Simulation summary

## orthorhombic AgCu5 [Cmmm, orthorhombic]
EAM (force field) results
volume per atom: 13 Å³/atom

## triclinic CuCo2As2O8 [P-1, triclinic]
DFT-r2SCAN results
volume per atom: 12 Å³/atom